r²SCAN gives a Ta interstitial in cubic boron arsenide (in the lowest-energy configuration along its migration path) (remark: not checked against measurements) a lowest of the three principal elastic dipole components, charge +1, Fermi level pinned to the VBM (positive = lattice dilation) of 12.4 eV, an intermediate principal component of the defect elastic dipole in charge state +1, Fermi energy at the valence-band maximum, positive for a defect that expands the host of 12.4 eV and a largest principal value of the elastic dipole tensor in charge state +1 with the Fermi level at the VBM (positive for lattice expansion) of 40.0 eV.
HSE06 on r2SCAN geometries gives an O atom (bonded to 1 Ga and 3 Zn; 3.60 Å from the defect) at an O vacancy (charge 0; the missing O was bonded to 2 Ga and 1 Zn; nearest metals Ga at 1.2 Å, Ga at 1.7 Å, Zn at 2.7 Å, Ga at 3.1 Å and Zn at 3.3 Å) in amorphous Ga-Zn mixed oxide with a molar Ga-to-Zn ratio of 1:1 (remark: such values missed their lab check; a learned potential made the glass) a C_Q(¹⁷O) of -3.79 MHz.